First-principles data

alpha-cristobalite SiO₂ (101) surface carrying 4.9 × 10¹⁴ single silanols/cm², band of the torsion of OH bonded to Hf (one mode per cell) at the reacting site before the step Hf-O-H* + Ti(OMe)4 → Hf-O-Ti(OMe)3* + MeOH (earlier: HfCl4 binds at O-H and loses Cl as HCl, then H2O replaces the grafted group's Cl with OH, releasing HCl (three times)), simulation cell of 1.6 nm² / r2SCAN+rVV10 (remark: less sure, as it couples to atoms that were held) / assigned motion's contribution to the vibrational band: 76 %
hydroxylated (001)-oriented monoclinic HfO₂ surface with 7.6 × 10¹⁴ bridging OH/cm², band of the antisymmetric Hf-O stretch of OH bonded to two Hf (3 modes per cell) at the reacting site before the step O-H* + (O)2HfCl2* → (O)3HfCl* + HCl (earlier: HfCl4 binds at O-H and loses Cl as HCl, then the grafted group loses Cl as HCl to another O-H; one surface proton had also moved), simulation cell of 1.1 nm² / r2SCAN+rVV10 (remark: less sure, as it couples to atoms that were held) / assigned motion's contribution to the vibrational band: 52 %